Computed values

r2SCAN meta-GGA gives 193Ir Mössbauer spectroscopy of Hf$_{3}$NiIr$_{2}$Zn$_{2}$Al [Amm2] an electric quadrupole splitting at the iridium nucleus of 4.88 mm/s, a principal EFG component V$_{zz}$ at the Ir site of 31.6 ×10²¹ V/m² and a η$_{Q}$(Ir) of 0.10.

r²SCAN + SOC predicts that HfMnB$_{4}$ [Cmmm] has a Mn orbital moment for magnetization along [−0.44 1 0] of 0.023 μ_B.

r²SCAN+U shifted to the HSE06 gap predicts that PbMnIrO$_{6}$ [P$\bar{3}$1c] has a direct absorption coefficient at 589 nm of 23 per μm.

r2SCAN meta-GGA predicts that CaPtAg [Cmcm] has a principal EFG component V$_{zz}$ at the Pt site of -18.1 ×10²¹ V/m² and a η$_{Q}$(Pt) of 0.93.

r²SCAN with HSE06 band edges gives Pm at the Ca position ($\mathrm{Pm_{Ca}}$) in Ca$_{2}$SnO$_{4}$ [Imma] (site 4e at 0 0.25 0.61, in the growth that favours it most) a formation energy ΔE$_{f}$ with the Fermi level at the center of the bandgap of -0.51 eV.

r2SCAN meta-GGA gives CoGaAlS$_{4}$ [P4$_{1}$22] a Neel temperature of 64 K, a mean-field transition temperature T$_{MF}$ of 94 K, a Θ$_{CW}$ of -103 K, a bandwidth of spin-wave excitations of 17 meV, a maximum magnon velocity of 8.8 km s⁻¹ and a lowest magnon velocity of 5.0 km s⁻¹.

r2SCAN meta-GGA predicts that Hf$_{2}$AuAl [P4/mmm] has an absolute value of eQV_zz/h at the gold nucleus of 234 MHz and a highest nuclear quadrupole resonance frequency of gold of 117 MHz.

r²SCAN+rVV10 gives YAuTe$_{2}$ [Cc] a principal EFG component V$_{zz}$ at the Au site of 39.9 ×10²¹ V/m², a η$_{Q}$(Au) of 0.34, an absolute value of eQV_zz/h at the gold nucleus of 527 MHz and a highest nuclear quadrupole resonance frequency of gold of 269 MHz.

r²SCAN + SOC predicts that silver manganese indium sulfide (Ag2MnInS4) [#82] has an orbital moment per Mn atom (M ∥ c) of -0.003 μ_B and an orbital moment μ$_{L}$ of Mn for spins parallel to the a axis of -0.004 μ_B.

r2SCAN meta-GGA predicts that Mo$_{3}$Ta on amorphous SiO$_{2}$ (remark: a learned potential made the glass) has a work of adhesion W$_{ad}$ for rigid separation of 1.772 J/m².

r²SCAN + SOC gives holes in Mo3Te2Se2S2 [P3m1] (remark: The undoped crystal's own electrons and holes change the coefficient by 10 μV/K or more up to 10²⁰ per cm³ at 300 K, up to 10²¹ at 600 K and up to 10²¹ at 900 K, and the second set's often at heavier doping and lower temperature too. Those values hang on the overlap, and on giving electrons and holes the same relaxation time. r2SCAN can close a real gap. HSE06 gives these bands no gap) a (S²σ/τ)_max at T = 300 K of 3.6 ×10¹⁰ W/(m K² s), a (S²σ/τ)_max at T = 600 K of 5.8 ×10¹⁰ W/(m K² s) and a (S²σ/τ)_max at T = 900 K of 6.4 ×10¹⁰ W/(m K² s).

r2SCAN meta-GGA gives RhPtZnAl [P4mm] a principal EFG component V$_{zz}$ at the Pt site of -9.58 ×10²¹ V/m² and a η$_{Q}$(Pt) of 0.00.

r2SCAN meta-GGA gives Y$_{2}$Sc$_{6}$Zr [P6/mmm] a η$_{Q}$(Zr) of 0.20.

HSE06 + SOC predicts that holes in the valence band of Na$_{3}$InCl$_{6}$ [P$\bar{3}$1c] (remark: The holes are so heavy that they may hop rather than move in bands, which the calculation assumes) has a thermopower at 900 K for a doping level of 1e+18 cm⁻³ of 908 uV/K, a thermopower at 900 K for a doping level of 1e+19 cm⁻³ of 710 uV/K, a thermopower at 900 K for a doping level of 1e+20 cm⁻³ of 512 uV/K and a thermopower at 900 K for a doping level of 1e+21 cm⁻³ of 314 uV/K.

r²SCAN + SOC predicts that BiInTe$_{2}$ [R3m] (remark: The undoped crystal's own electrons and holes change the coefficient by 10 μV/K or more up to 10²⁰ per cm³ at 300 K, up to 10²⁰ at 600 K and up to 10²⁰ at 900 K, and the second set's often at heavier doping and lower temperature too. Those values hang on the overlap, and on giving electrons and holes the same relaxation time. r2SCAN can close a real gap. HSE06 gives these bands no gap) has an intrinsic c-axis thermopower at 900 K of -6 uV/K.

r2SCAN meta-GGA gives Ni$_{2}$AuGa$_{2}$ [P4/mbm] a principal EFG component V$_{zz}$ at the Au site of -3.43 ×10²¹ V/m² and a η$_{Q}$(Au) of 0.00.

r²SCAN+rVV10 with HSE06 band edges predicts that the tetragonal MoSi$_{2}$(110)/orthorhombic Bi$_{2}$SiO$_{5}$(100) interface (remark: this method failed a lab check: a barrier's change between two metals on one substrate) has an electron injection barrier of 0.90 eV.

r²SCAN + SOC gives TiCoCuIn [F$\bar{4}$3m] a magnetocrystalline anisotropy K of 0.040 MJ/m³ and an anisotropy energy E$_{ani}$ of 0.015 meV per magnetic atom.

r²SCAN+U gives CaSc$_{2}$MoO$_{6}$ [P1] a r.m.s. amplitude of vibration of molybdenum parallel to the a axis at 298 K of 0.059 Å, a √⟨u_b²⟩ of Mo at 298 K of 0.059 Å, a √⟨u_c²⟩ of Mo at 298 K of 0.061 Å, a r.m.s. amplitude of vibration of oxygen parallel to the a axis at 298 K of 0.076 Å, a √⟨u_b²⟩ of O at 298 K of 0.076 Å and a √⟨u_c²⟩ of O at 298 K of 0.078 Å.

r²SCAN+rVV10 predicts that NaAg$_{2}$OsBr$_{8}$ [P2/m] has a principal EFG component V$_{zz}$ at the Os site of 16.1 ×10²¹ V/m², a η$_{Q}$(Os) of 0.47, an absolute value of eQV_zz/h at the osmium nucleus of 335 MHz and a highest nuclear quadrupole resonance frequency of osmium of 174 MHz.

r2SCAN meta-GGA gives Cu$_{2}$CdSiSe$_{2}$S$_{2}$ [C2] a r.m.s. amplitude of vibration of silicon parallel to the a axis at 298 K of 0.086 Å, a √⟨u_b²⟩ of Si at 298 K of 0.088 Å, a √⟨u_c²⟩ of Si at 298 K of 0.088 Å, a r.m.s. amplitude of vibration of selenium parallel to the a axis at 298 K of 0.104 Å, a √⟨u_b²⟩ of Se at 298 K of 0.099 Å and a √⟨u_c²⟩ of Se at 298 K of 0.097 Å.

r²SCAN with HSE06 band edges predicts that a native N interstitial ($\mathrm{N_{i}}$) in GaAl$_{2}$N$_{3}$ [Cc] (remark: further charges may be stable) has a no-phonon line energy for hole trapping by the defect in charge state 0 of 2.30 eV.

r²SCAN+rVV10 gives the tetragonal NbAs(001)/cubic Sc$_{2}$O$_{3}$(100) interface a shortest interatomic distance across the interface of 1.96 Å and an interfacial dipole energy of 0.41 eV.

r2SCAN meta-GGA predicts that the 197Au Mössbauer spectrum of Ni2PtAu [Pmmm] has an electric quadrupole splitting at the gold nucleus of 1.37 mm/s, a principal EFG component V$_{zz}$ at the Au site of 11.5 ×10²¹ V/m² and a η$_{Q}$(Au) of 0.89.